Simulation summary

L12 Pb<sub>3</sub>La; rev-vdW-DF2; calculated band gap E<sub>g</sub> 0.00 eV [expt.: band gap = 0 eV (Cu3Au type, a metal, no gap)]
In2TeSe in P-6m2, +1.5% biaxial strain in the (0001) plane; r2SCAN (remark: doubtful: the gap is so narrow that the bands may be crossed or inverted); calculated band gap E<sub>g</sub> 0.14 eV